At the DFT-HSE06 level, FeVF6 (R-3, no. 148) shows a HSE06 band gap of 2.30 eV.

At the DFT-HSE06 level, MnFeSiN3 (Cc, no. 9) shows a HSE06 band gap of 2.28 eV.

At the DFT-HSE06 level, K2FeIO6 (Fm-3m, no. 225) shows a HSE06 band gap of 2.38 eV.

According to DFT-HSE06, Eu3SnI8 (P1, no. 1) has a HSE06 band gap of 2.84 eV.

According to DFT-HSE06, Na2NiCoO4 (P2/m, no. 10) has a HSE06 band gap of 1.57 eV.

At the DFT-HSE06 level, AgCoF3 (P2_1/m, no. 11) shows a HSE06 band gap of 2.94 eV.

According to DFT-HSE06, LiMnRuBr6 (P312, no. 149) has a HSE06 band gap of 1.66 eV.

At the DFT-HSE06 level, EuCN2 (Pnnm, no. 58) shows a HSE06 band gap of 2.52 eV.